With r2SCAN, we obtain for the (110) surface plane of Zn4OSe3 (P-43m, #215) a γ_surf of 0.32 J/m². With r2SCAN, we obtain for the (100) surface plane of Ni6MnGe (P4/mmm, #123) a γ_surf of 2.09 J/m². With r2SCAN, we obtain for the (4-3-11) surface plane of NiTb7I12 (R-3, #148) (remark: perhaps lowered by a distortion) a γ_surf of 0.23 J/m². Calculations on the (11-20) surface of Ba3Sr3As2N2 (P63/mmc) with r²SCAN+rVV10 yield a γ_surf of 0.68 J/m². With r²SCAN+rVV10, we obtain for the (021) surface plane of Pb6Te5 (C2/m, #12) a γ_surf of 0.34 J/m². With r2SCAN, we obtain for the (10-11) surface plane of Re3W (P-6m2, #187) a γ_surf of 3.25 J/m². With r2SCAN, we obtain for the (121) surface plane of Nb6Si5 (Ibam, #72) a γ_surf of 2.14 J/m². With r²SCAN+rVV10, we obtain for the (001) surface plane of In9Cd2Na3 (Immm, #71) a γ_surf of 0.65 J/m². With r²SCAN+rVV10, we obtain for the (120) surface of Li2CdSnS4 (Pmn21) a γ_surf of 0.42 J/m². With r2SCAN, we obtain for the (100) surface plane of Ta4Sr3O12 (Im-3, #204) a γ_surf of 1.25 J/m². With r2SCAN, we obtain for the (101) surface plane of HgTi (P4/mmm, #123) a γ_surf of 1.32 J/m². Calculations on the (101) surface plane of CoFe5 (P4/mmm, #123) with r2SCAN yield a γ_surf of 2.69 J/m². With r²SCAN+rVV10, we obtain for the (101) surface plane of VBi3O7 (P-1, #2) (remark: perhaps lowered by a distortion) a γ_surf of 0.63 J/m². Calculations on the (001) surface plane of YPS (Pnma, #62) with r2SCAN yield a γ_surf of 0.52 J/m². With r2SCAN, we obtain for the (11-22) surface plane of SrGeTeO6 (P312, #149) a γ_surf of 1.03 J/m². Calculations on the (101) surface plane of Ga2CaGeN4 (I-42m, #121) with r2SCAN yield a γ_surf of 1.66 J/m². With r2SCAN, we obtain for the (103) surface plane of BeMo2 (I4/mcm, #140) a γ_surf of 3.29 J/m². Calculations on the (130) surface plane of In5Zn3Ba2 (Ibam, #72) with r2SCAN yield a γ_surf of 0.69 J/m². Calculations on the (01-1) surface plane of Nb2Cu3O8 (P-1, #2) with r2SCAN yield a γ_surf of 0.77 J/m². With r2SCAN, we obtain for the (041) surface plane of ReBiO4 (Cmcm, #63) a γ_surf of 1.05 J/m². Calculations on the (0001) surface plane of ScTlS2 (P63/mmc, #194) with r2SCAN (remark: may be polar) yield a γ_surf of 0.80 J/m². With r2SCAN, we obtain for the (221) surface plane of Pd5Fe2 (C2/c, #15) a γ_surf of 1.70 J/m². Calculations on the (151) surface plane of In2Sc (Cmmm, #65) with r2SCAN yield a γ_surf of 0.97 J/m². Calculations on the (10-2) surface plane of Cu2Gd2As3O (P21/m, #11) with r2SCAN yield a γ_surf of 1.00 J/m².